DFT results

* WNb₆Si (Pm3̄, cubic): PBEsol lowest optical-branch frequency at the BZ center (negative for an imaginary mode) 125.9 cm^-1
* Ni₁₅CoFe₄ (P4/mmm, tetragonal): PBEsol lowest optical-branch frequency at the BZ center (negative for an imaginary mode) 74.63 cm^-1
* W₂ZrTiC₄ (P2/m, monoclinic): PET-OMAD-S (machine-learned potential) lowest optical-branch frequency at the BZ center (negative for an imaginary mode) -88.72 cm^-1
* Zn₅PbTe₆ (P3m1, trigonal): SevenNet-0 (machine-learned potential) lowest optical-branch frequency at the BZ center (negative for an imaginary mode) 13.62 cm^-1
* Pt₃Zr₂Mg₂ (R3̄m, rhombohedral): PET-OMat-S (machine-learned potential) lowest optical-branch frequency at the BZ center (negative for an imaginary mode) 65.46 cm^-1
* Sn₃Ni₂CoPd₆ (C2/m, monoclinic): MACE-MPA-0 (machine-learned potential) lowest optical-branch frequency at the BZ center (negative for an imaginary mode) 56.94 cm^-1
* Pd₃Nb₄ (P6/mmm, hexagonal): PET-MAD-S 1.6 (machine-learned potential) lowest optical-branch frequency at the BZ center (negative for an imaginary mode) 92.86 cm^-1
* Pt₃Y₂Mg₂ (R3̄m, rhombohedral): PET-OMat-S (machine-learned potential) lowest optical-branch frequency at the BZ center (negative for an imaginary mode) 55.24 cm^-1
* Sn₂Co₂Ca (I4/mmm, tetragonal): PET-OMat-S (machine-learned potential) lowest optical-branch frequency at the BZ center (negative for an imaginary mode) 71.89 cm^-1
* InNi₅P (P4/mmm, tetragonal): SevenNet-l3i5 (machine-learned potential) lowest optical-branch frequency at the BZ center (negative for an imaginary mode) 119.6 cm^-1
* Ca2RuZnO6 (I4/m): PBEsol lowest optical-branch frequency at the BZ center (negative for an imaginary mode) -133.2 cm^-1
* GaAl3P4 (Pmm2), -1.5% biaxial strain in the (100) plane: GAM lowest optical-branch frequency at the BZ center (negative for an imaginary mode) 99.48 cm^-1, relative permittivity ε_r (electronic contribution, averaged over directions) 7.767, mean long-wavelength refractive index 2.787